Within LAK on r²SCAN geometries, an O atom (bonded to 3 In and 1 Zn; 3.66 Å from the defect) at interstitial H (charge +1; as a hydroxyl; nearest metals Zn at 2.2 Å, Ga at 2.3 Å, In at 2.4 Å, In at 2.6 Å and Zn at 2.7 Å) in InGaZnO₄ (amorphous) (remark: such values missed their lab check; a learned potential made the glass; the sign means little, as η is near 1) is found to have a ¹⁷O quadrupole coupling C_Q (eQV_zz/h) of -1.72 MHz.
An O atom (bonded to 1 In and 2 Zn; 3.29 Å from the defect) at an O vacancy (charge +2; the missing O was bonded to 2 Ga and 1 Zn; nearest metals Zn at 2.1 Å, Ga at 2.7 Å, Ga at 2.9 Å, Ga at 3.3 Å and Ga at 3.3 Å) in amorphous indium gallium zinc oxide with an atomic ratio of In:Ga:Zn = 1:2:1 was studied in HSE06 on r²SCAN geometries (remark: such values missed their lab check; a learned potential made the glass; includes a lasting rearrangement of the glass), where its ¹⁷O quadrupole coupling C_Q (eQV_zz/h) equals 4.96 MHz.
An O atom (bonded to 2 In, 1 Ga and 1 Zn; 3.53 Å from the defect) at interstitial H (charge -1; as a hydroxyl; nearest metals In at 2.5 Å, In at 2.6 Å, In at 2.7 Å, Zn at 2.8 Å and In at 2.8 Å) in amorphous indium gallium zinc oxide with an atomic ratio of In:Ga:Zn = 3:1:1 was studied in LAK on r²SCAN geometries (remark: such values missed their lab check; a learned potential made the glass; metals trap two of the electrons, and in HSE06 such forms are almost never as stable as charge +1; includes a lasting rearrangement of the glass), where its ¹⁷O quadrupole coupling C_Q (eQV_zz/h) equals 2.21 MHz.
An O atom (bonded to 2 In and 1 Ga; 3.19 Å from the defect) at an O vacancy (charge +2; the missing O was bonded to 2 In, 1 Ga and 1 Zn; nearest metals Zn at 2.2 Å, Ga at 2.4 Å, In at 2.4 Å, In at 2.6 Å and Zn at 3.5 Å) in amorphous In-Ga-Zn oxide (In:Ga:Zn = 2:1:1) was studied in DFT-r2SCAN (remark: such values missed their lab check; a learned potential made the glass), where its ¹⁷O quadrupole coupling C_Q (eQV_zz/h) equals 5.19 MHz and its quadrupolar asymmetry parameter ηQ equals 0.42.
An O atom (bonded to 2 In and 1 Ga; to 3 In without the defect; 3.73 Å from the defect) at interstitial H (charge +1; as a hydroxyl; nearest metals Ga at 2.3 Å, Ga at 2.5 Å, In at 2.7 Å, In at 3.1 Å and In at 3.3 Å) in amorphous In-Ga oxide (In:Ga = 2:1) was studied in LAK on r²SCAN geometries (remark: such values missed their lab check; a learned potential made the glass; includes a lasting rearrangement of the glass), where its ¹⁷O quadrupole coupling C_Q (eQV_zz/h) equals 4.98 MHz.
Within DFT-r2SCAN, an O atom (bonded to 2 In and 1 Ga; 1.63 Å from the defect) at an O vacancy holding two H (charge +2; as one H on metal and a hydroxyl; the missing O was bonded to 3 In; nearest metals In at 2.0 Å, In at 2.3 Å, In at 2.6 Å, In at 2.9 Å and In at 3.3 Å) in amorphous In-Ga-Zn oxide (In:Ga:Zn = 5:1:6) (remark: such values missed their lab check; a learned potential made the glass) is found to have a ¹⁷O quadrupole coupling C_Q (eQV_zz/h) of 3.74 MHz and a quadrupolar asymmetry parameter ηQ of 0.50.
An O atom (bonded to 1 In, 1 Ga and 1 Zn; 2.84 Å from the defect) at an O vacancy holding two H (charge 0; as two H on metals; the missing O was bonded to 2 Ga and 1 Zn; nearest metals Ga at 1.9 Å, Ga at 2.0 Å, Zn at 2.2 Å, Ga at 3.1 Å and Ga at 3.2 Å) in amorphous In-Ga-Zn oxide (In:Ga:Zn = 1:3:2) was studied in DFT-r2SCAN (remark: such values missed their lab check; a learned potential made the glass), where its ¹⁷O quadrupole coupling C_Q (eQV_zz/h) equals 5.58 MHz and its quadrupolar asymmetry parameter ηQ equals 0.23.
Within HSE06 on r²SCAN geometries, an O atom (bonded to 2 In and 2 Zn at 1.94 to 2.21 Å) in amorphous In-Ga-Zn oxide (In:Ga:Zn = 1:3:6) (defect-free, quenched sample 1) (remark: such values missed their lab check; a learned potential made the glass; the sign means little, as η is near 1) is found to have a ¹⁷O quadrupole coupling C_Q (eQV_zz/h) of -1.51 MHz.
An O atom (bonded to 3 Ga; to 4 Ga without the defect; 1.96 Å from the defect) at an O vacancy (charge +2; the missing O was bonded to 3 Ga; nearest metals Ga at 1.9 Å, Ga at 2.1 Å, Ga at 2.3 Å, Ga at 3.0 Å and Ga at 3.1 Å) in Ga₂O₃ (amorphous) was studied in HSE06 on r²SCAN geometries (remark: such values missed their lab check; a learned potential made the glass; includes a lasting rearrangement of the glass), where its ¹⁷O quadrupole coupling C_Q (eQV_zz/h) equals 5.71 MHz.
An O atom (bonded to 1 In and 2 Ga at 1.83 to 2.15 Å) in amorphous InGaO_x (In/Ga = 1/1) (quenched, defect-free, sample ID 1) was studied in DFT-r2SCAN (remark: such values missed their lab check; a learned potential made the glass), where its ¹⁷O quadrupole coupling C_Q (eQV_zz/h) equals 5.56 MHz and its quadrupolar asymmetry parameter ηQ equals 0.57.
Within DFT-r2SCAN, an O atom (of a hydroxyl; neighbours Ga at 2.10 Å (which has 5 O), Ga at 2.10 Å (3 O), Ga at 2.13 Å (5 O); H at 1.010 Å; 1.01 Å from the defect) at interstitial H (charge -1; as a hydroxyl; nearest metals Ga at 2.4 Å, Ga at 2.4 Å, Ga at 2.5 Å, Ga at 2.5 Å and Ga at 2.6 Å) in amorphous GaZnO_x (Ga/Zn = 2/1) (remark: such values missed their lab check; a learned potential made the glass; metals trap two of the electrons, and in HSE06 such forms are almost never as stable as charge +1) is found to have a ¹⁷O quadrupole coupling C_Q (eQV_zz/h) of -2.80 MHz and a quadrupolar asymmetry parameter ηQ of 0.67.
An O atom (bonded to 1 In and 3 Zn; 3.00 Å from the defect) at an O vacancy (charge 0; the missing O was bonded to 4 Zn; nearest metals Zn at 1.5 Å, Zn at 1.8 Å, Zn at 1.9 Å, Zn at 2.8 Å and Zn at 3.3 Å) in amorphous In-Ga-Zn oxide (In:Ga:Zn = 1:1:4) was studied in DFT-r2SCAN (remark: such values missed their lab check; a learned potential made the glass), where its ¹⁷O quadrupole coupling C_Q (eQV_zz/h) equals 2.55 MHz and its quadrupolar asymmetry parameter ηQ equals 0.54.